Calculated properties

D022 TaPd3 (+1.5% (001) biaxial strain) was studied in hybrid DFT (HSE06), where its calculated band gap equals 0.0 eV. triclinic AlZn2SbSO5 in P1 was studied in PBE0, where its calculated band gap equals 3.1 eV.